Q: What does PET-OMat-S+D3(BJ) (machine-learned potential) give for Se substituting for S (site 3 of 6) in Cd2HgS3 (P3m1) (1 in 18)?
A: The energy of substitution is 0.3 eV.

Q: What does LAK give for a Bi-on-As substitution (Bi_As) in Ag3AsS4 (P-43m) (1 in 4) (remark: doubtful: it includes the strain energy of another functional's geometry)?
A: The energy of substitution is 0.6 eV.

Q: What does GGA-PBEsol give for a F-on-O substitution (F_O) in hexagonal LiO (P63/mmc) (1 in 16) (remark: doubtful: it includes the strain energy of another functional's geometry)?
A: The energy of substitution is -1.8 eV.

Task: estimate the MACE-MPA-0 (machine-learned potential) result for a S-on-Sb substitution (S_Sb) in In3P2Sb (P3m1) (under +2% of biaxial strain in the (0001) plane ({111} on the underlying cubic axes), 1 in 4).
Answer: energy of substitution -0.8 eV

Task: estimate the GGA-PBE result for a Mg-on-Cd substitution (Mg_Cd) in Li4PdCdIn2 (R3m) (1 in 4).
Answer: energy of substitution 0.3 eV

Q: What does r²SCAN give for a Te-on-Sb substitution (Te_Sb) (site 3 of 5) in Ga3Al3AsSb5 (P1) (1 in 10) (remark: doubtful: it includes the strain energy of another functional's geometry)?
A: The energy of substitution is 0.2 eV.

Task: estimate the GGA-PBE result for an In-on-Ge substitution (In_Ge) (site 2 of 2) in ordered Ge0.2Si0.8 (Cm) (1 in 6).
Answer: energy of substitution 1.2 eV

Task: estimate the DFT-LDA result for O substituting for N in rock-salt ZrN (Fm-3m) (1 in 16) (remark: doubtful: it includes the strain energy of another functional's geometry).
Answer: energy of substitution -1.3 eV

Task: estimate the rev-vdW-DF2 result for a Nb-on-W substitution (Nb_W) (next to 6 Se) in ordered WSe1.5Te0.5 (P3m1) (1 in 8).
Answer: energy of substitution -1.1 eV

Q: What does DFT-LDA give for a Ca-on-Sr substitution (Ca_Sr) in Sr2HfO4 (Pbam) (1 in 8) (remark: doubtful: it includes the strain energy of another functional's geometry)?
A: The energy of substitution is -0.3 eV.

Task: estimate the GGA-PBE result for a Cd-on-Al substitution (Cd_Al) in ordered Ga0.5Al0.5Sb (R3m) (1 in 7) (remark: doubtful: it includes the strain energy of another functional's geometry).
Answer: energy of substitution 0.8 eV

Q: What does rVV10 give for an As-on-S substitution (As_S) (site 2 of 3) in ordered PtS1.5Te0.5 (P3m1) (1 in 12) (remark: doubtful: it includes the strain energy of another functional's geometry)?
A: The energy of substitution is 0.4 eV.

Q: What does GGA-PBE give for a Zr-on-Sc substitution (Zr_Sc) (site 2 of 2) in YSc2Al2N5 (R3m) (1 in 8) (remark: doubtful)?
A: The energy of substitution is -0.3 eV.

Task: estimate the GGA-PBE result for P substituting for S in Al4Te2SeS (Pm) (1 in 4).
Answer: energy of substitution 1.7 eV

Task: estimate the revPBE+D3(BJ) result for a Sn-on-As substitution (Sn_As) in Al6AsP2Sb3 (Cm) (1 in 4) (remark: doubtful: it includes the strain energy of another functional's geometry).
Answer: energy of substitution 1.4 eV

Task: estimate the GGA-PBEsol result for a Cl-on-S substitution (Cl_S) (site 2 of 3) in Ti5S8 (C2/m) (1 in 16).
Answer: energy of substitution 0.1 eV

Q: What does MACE-MPA-0 (machine-learned potential) give for a H-on-O substitution (H_O) in In2CO (P3m1) (1 in 9)?
A: The energy of substitution is 3.5 eV.

Task: estimate the SevenNet-l3i5+D3(BJ) (machine-learned potential) result for Ge substituting for Ga in InGaAl2N4 (Pm) (1 in 4).
Answer: energy of substitution 0.8 eV

Q: What does GGA-PBE give for a Zn-on-Pd substitution (Zn_Pd) in SrPd2As2 (P2/m) (1 in 12)?
A: The energy of substitution is 0.4 eV.

Q: What does GGA-PBEsol give for an Al-on-Zn substitution (Al_Zn) in ordered Cd0.5Zn0.5Se (P-4m2) (1 in 8) (remark: doubtful)?
A: The energy of substitution is 0.5 eV.

Q: What does GGA-PBE give for a C-on-N substitution (C_N) (next to 4 Al and 2 Sc) in ordered Sc0.6Al0.4N (C2/m) (1 in 15) (remark: doubtful: it includes the strain energy of another functional's geometry)?
A: The energy of substitution is 4.2 eV.

Q: What does PW91 give for As substituting for Si (site 3 of 4) in SnGe2Si2 (Cm) (1 in 12) (remark: doubtful: it includes the strain energy of another functional's geometry)?
A: The energy of substitution is 0.0 eV.

Task: estimate the PET-OMat-S (machine-learned potential) result for a S-on-P substitution (S_P) in Y2PCl3 (P4/mmm) (1 in 4).
Answer: energy of substitution -1.9 eV

Task: estimate the MACE-MPA-0 (machine-learned potential) result for a P-on-S substitution (P_S) (site 4 of 4) in ordered Hf0.5Ti0.5S2 (Pc) (1 in 16).
Answer: energy of substitution 1.5 eV

Task: estimate the SevenNet-l3i5 (machine-learned potential) result for a Te-on-As substitution (Te_As) (site 4 of 4) in ordered In0.4Al0.6As0.8Sb0.2 (Cm) (1 in 12).
Answer: energy of substitution 0.2 eV

Q: What does r²SCAN+rVV10 give for a Re-on-Mo substitution (Re_Mo) (site 1 of 3) in ordered W0.25Mo0.75S1.25Se0.75 (Cm) (1 in 6)?
A: The energy of substitution is 1.9 eV.

Q: What does r²SCAN give for Cd substituting for Zn in hcp Zn (P63/mmc) (1 in 36) (remark: doubtful)?
A: The energy of substitution is 0.8 eV.

Task: estimate the r²SCAN result for a Te-on-As substitution (Te_As) in Ga2AsBi (R3m) (1 in 13) (remark: doubtful: it includes the strain energy of another functional's geometry).
Answer: energy of substitution 0.3 eV

Q: What does PET-OMat-S (machine-learned potential) give for a Si-on-As substitution (Si_As) (site 2 of 3) in Ga5AlP3As3 (Pm) (1 in 6)?
A: The energy of substitution is 1.4 eV.

Q: What does r²SCAN give for an Al-on-Si substitution (Al_Si) in ordered Ge0.875Si0.125 (P3m1) (1 in 4) (remark: doubtful)?
A: The energy of substitution is 0.2 eV.

Task: estimate the RPBE result for an In-on-Al substitution (In_Al) (next to 1 Ag and 4 Al) in La2AuAgAl6 (Cmm2) (1 in 18) (remark: doubtful: it includes the strain energy of another functional's geometry).
Answer: energy of substitution 0.4 eV

Q: What does PBE+D3(BJ) give for an I-on-Se substitution (I_Se) (site 2 of 3) in ordered NbWS2.5Se1.5 (P3m1) (1 in 9)?
A: The energy of substitution is 0.1 eV.